Simulation summary

a shorted capacitor of polar (Pca21) HfO2 (111) between Ru(0001) electrodes, 6 cation planes thick, hcp Ru strained to fit the film, abrupt single-domain model, polarization counted from cubic fluorite, with 1/2 N added for each outermost cation at its top interface, polarized toward the top interface, at the interface that the polarization points toward; r2SCAN+rVV10 (remark: not checked against measurements); areal density of contacts from the film's Hf to the electrode's Ru: 29.0 per nm²; shortest length of contacts from the film's Hf to the electrode's Ru: 2.88 Å; mean length of contacts from the film's Hf to the electrode's Ru: 3.42 Å